| compound | symmetry | system | theory | remark | result |
|---|---|---|---|---|---|
| Ba2WO5 | Pnma | S substitutional on O (site 3 of 4), 1-in-20 replacement | SOGGA | doubtful: it includes the strain energy of another functional's geometry | energy of substitution 3.14 eV |
| TiVW | P4/nmm | (100) surface, 10.8 Å film | r2SCAN+SOC | - | work function 3.80 eV |
| FeB-type ZrSi (110) surface | - | thickness t = 8.3 Å | r²SCAN | - | surface energy σ 1.87 J/m² |
| ScInGaN3 | P3m1 | neutral vacant Ga site (site 1 of 2), 36 atoms per supercell | GGA-PBEsol | - | net magnetic moment of the simulation cell (spin only) 3 μ_B; max. atomic spin moment m_s 0.566 μ_B |
| In2GaP3 | Pmn21 | Zn substitutional on Ga, 1-in-4 replacement | LDA | doubtful: it includes the strain energy of another functional's geometry | energy of substitution 0.85 eV |
| Zr4C2TeSe | P-6m2 | - | MACE-MPA-0 (machine-learned potential) | - | E_form -1.07 eV atom⁻¹ |
| MgPtAl5 | P4/mmm | - | HSE | - | electronic DOS in a window of about ±0.4 eV centered on the Fermi energy 0.283 states/eV per atom |
| UAu2Al2 | Cmme | (110) surface, 4.3 Å film | MS0 | not the ground state | surface energy σ 1.37 J/m² |